First-principles data

Formula; Theory; Remark; Standard deviation over samples of the activation energy of the defect's diffusivity (charge +1, 100 to 400 °C) [eV]
H interstitial in amorphous Ga2O3; HISS + transition-state theory with r²SCAN prefactors; "a learned potential made the glass; the activation energy is too high, to judge by measurements"; 0.24